BEEF-vdW on rev-vdW-DF2 geometries run on bare Ag(111), ordered monolayer of the alkyne C8H6 (R-C≡CH → RCC* + ½ H2, R = phenyl), 4.63 molecules per nm², 2 per cell (remark: not checked against measurements) finished: reaction energy per molecule (from the uncoated surface and the gas, negative if favourable) = -0.05 eV, work function of the uncoated surface = 4.65 eV
ωB97X-D3(BJ) run on activated complex through which TaI5 and TiCl4 exchange ligands in the gas phase to form TaClI4 and TiCl3I, singlet path, step 1 of 2 finished: Ta-I distance (bond that the reaction breaks) = 2.63 Å, Ta-I Mayer bond order (bond that the reaction breaks) = 1.23, Ti-Cl distance (bond that the reaction breaks) = 2.16 Å, Ti-Cl Mayer bond order (bond that the reaction breaks) = 1.16, Ta-Cl distance (bond that the reaction forms) = 4.13 Å, Ta-Cl Mayer bond order (bond that the reaction forms) = 0.03
r²SCAN run on 4H-SiC, Sc-vacancy pair (ScSi–VC), on the hexagonal site of C and the quasi-cubic site of Si, net spin 0 μB at charge -1 and 1 μB at charge -2 (remark: the spin is unsure; a lower electronic state was found; such energies were too low in their lab check) finished: vertical photoionization energy (electron release from charge -2) = 0.77 eV, vertical emission energy if radiative (hole capture at charge -2) = 1.84 eV
LC-ωPBE-D3(BJ)/SMD//B3LYP-D4 run on Si(CH3)2(OH)–OSiH3 + H2F3⁻(aq) (Si–O cleavage, low-k SiCOH cluster model), 3 further explicit waters, etchant at 1 mol/L, associative path (remark: this method missed its lab check) finished: Gibbs energy of the reactant complex relative to the separated reactants (25 °C) = 24.1 kJ/mol, Gibbs energy of the first transition state relative to the separated reactants (Si-F forms, 25 °C) = 79.6 kJ/mol, Gibbs energy of the intermediate relative to the separated reactants (adduct, 25 °C) = 70.5 kJ/mol, Gibbs energy of the second transition state relative to the separated reactants (Si-O breaks and H transfer, 25 °C) = 68.6 kJ/mol, Gibbs energy of the product complex relative to the separated reactants (25 °C) = 22.3 kJ/mol